First-principles data

NbS2Se2V [No. 164] (no spin) was studied in HSE06, where its mean density of states in a window of roughly ±0.4 eV centred on EF equals 0.503 states/eV per atom. Within HSE06+D3(BJ), Ta2Mo2S7Te [P3m1] is found to have a mean density of states in a window of roughly ±0.4 eV centred on EF of 0.279 states/eV per atom. Within LDA, GeGa4STe6 [P-3m1] is found to have a mean density of states in a window of roughly ±0.4 eV centred on EF of 0.443 states/eV per atom. RhCuF6 [C2/m] (C2/m order with 100% unlike pairs) was studied in OFR2, where its mean density of states in a window of roughly ±0.4 eV centred on EF equals 0.511 states/eV per atom, its near-EF spin polarization equals -75.84 % and its largest local spin magnetic moment μ_spin equals 0.768 μB. Ag2MgSe4Te [No. 65] was studied in HSE06, where its mean density of states in a window of roughly ±0.4 eV centred on EF equals 0.410 states/eV per atom. AgBiNi3Pd3 [No. 38] (spins ferromagnetic) was studied in SCAN+rVV10, where its mean density of states in a window of roughly ±0.4 eV centred on EF equals 0.786 states/eV per atom, its near-EF spin polarization equals -46.32 % and its largest local spin magnetic moment μ_spin equals 0.529 μB. Within rVV10, C4H6Se4 [No. 14] is found to have a mean density of states in a window of roughly ±0.4 eV centred on EF of 0.163 states/eV per atom and a Poisson's ratio (Hill) of 0.314. Within PBEsol, Nb11Ta [No. 65] (at 3 GPa) is found to have a mean density of states in a window of roughly ±0.4 eV centred on EF of 1.367 states/eV per atom. Within rMS-RPBEl, Co9Hf2Ta [No. 166] (+2.25% biaxial strain in the (0001) plane, other dimensions held) is found to have a mean density of states in a window of roughly ±0.4 eV centred on EF of 1.423 states/eV per atom. CCo2Sc [No. 180] (at 10 GPa) was studied in mBEEF, where its mean density of states in a window of roughly ±0.4 eV centred on EF equals 0.755 states/eV per atom. Within r2SCAN, ordered Be2Hf0.25Zr0.75 [No. 69] is found to have a mean density of states in a window of roughly ±0.4 eV centred on EF of 0.595 states/eV per atom. Within PBEsol, Cr2TiW2N5 [P-6m2] (P-6m2 order with 10% unlike pairs) is found to have a mean density of states in a window of roughly ±0.4 eV centred on EF of 0.615 states/eV per atom, a near-EF spin polarization of 12.52 %, a largest local spin magnetic moment μ_spin of 0.947 μB and a total energy with respect to the P3m1 configuration with 10% unlike-atom pairs of -0.532 meV atom⁻¹. O8Ta2W [No. 8] was studied in r2SCAN, where its mean density of states in a window of roughly ±0.4 eV centred on EF equals 0.066 states/eV per atom. epsilon-cobalt [No. 213] was studied in HISS, where its mean density of states in a window of roughly ±0.4 eV centred on EF equals 0.257 states/eV per atom, its near-EF spin polarization equals -31.84 % and its largest local spin magnetic moment μ_spin equals 2.039 μB. In the lab, Co (phase not stated) shows an ordered moment of 1.71 μB (for Co, net of 3d and 4s parts, neutron diffraction). ordered Ta0.25Nb0.75AsSe [No. 5] was studied in PBEsol, where its mean density of states in a window of roughly ±0.4 eV centred on EF equals 0.641 states/eV per atom. ordered Ta0.5Nb0.5Au4Ag [No. 123] was studied in SCAN, where its mean density of states in a window of roughly ±0.4 eV centred on EF equals 0.435 states/eV per atom. Within PBEsol, Ge4Ni4Ti3 [No. 71] (remark: doubtful: the average over energy may be far from the value at the Fermi level itself, and can even change the other way) is found to have a mean density of states in a window of roughly ±0.4 eV centred on EF of 0.605 states/eV per atom. Within N12, AuLiMn [No. 107] (spins up-up-down) is found to have a mean density of states in a window of roughly ±0.4 eV centred on EF of 0.647 states/eV per atom, a near-EF spin polarization of -12.56 %, a largest local spin magnetic moment μ_spin of 3.729 μB and an E − E(FM start) of 72.85 meV per Mn atom. ZrMo3S2Te6 [P3m1] was studied in HSE06, where its mean density of states in a window of roughly ±0.4 eV centred on EF equals 0.223 states/eV per atom. Within mBEEF, Fe10AlGa5 [Immm] is found to have a mean density of states in a window of roughly ±0.4 eV centred on EF of 0.612 states/eV per atom, a near-EF spin polarization of -36.33 % and a largest local spin magnetic moment μ_spin of 2.557 μB. Te6TiWZr [No. 162] was studied in HSE06, where its mean density of states in a window of roughly ±0.4 eV centred on EF equals 0.334 states/eV per atom. Within BEEF-vdW, Mg2Pd3Pt9Sc2 [No. 42] is found to have a mean density of states in a window of roughly ±0.4 eV centred on EF of 0.784 states/eV per atom. In2Se [Pnnm] (at 2 GPa) was studied in r2SCAN, where its mean density of states in a window of roughly ±0.4 eV centred on EF equals 0.283 states/eV per atom. Within HSE06, Mn2Fe4CoNi5 [Pmm2] (-1% uniaxial strain along [010]) is found to have a mean density of states in a window of roughly ±0.4 eV centred on EF of 0.372 states/eV per atom, a near-EF spin polarization of -43.17 % and a largest local spin magnetic moment μ_spin of 3.750 μB.